| crystal | symmetry | case | theory | result |
|---|---|---|---|---|
| rock-salt scandium phosphide | Fm-3m, #225 | - | HISS | D(E) averaged from about 0.4 eV below to about 0.4 eV above EF 0.056 states/eV per atom |
| M-europium orthotantalate | - | fluorine-on-oxygen substitution (FO) (3-fold site), 1 of 16 replaced | PBEsol | D(E) averaged from about 0.4 eV below to about 0.4 eV above EF 1.159 states/eV per atom; spin polarization near the Fermi level 100 %; total magnetization of the cell 25 μB; max. atomic spin moment ms 6.198 μB |
| tetragonal Y-Pt-Au compound YPtAu2 | I-4m2, #119 | neutral yttrium-on-gold antisite (YAu) (site 2 of 2), supercell of 36 atoms | HSE06 | D(E) averaged from about 0.4 eV below to about 0.4 eV above EF 0.283 states/eV per atom |
| monoclinic ordered Hf0.5Ti0.5MoN | Pm, #6 | neutral boron in an interstitial position (B_i), supercell of 24 atoms | optB88-vdW | D(E) averaged from about 0.4 eV below to about 0.4 eV above EF 0.482 states/eV per atom |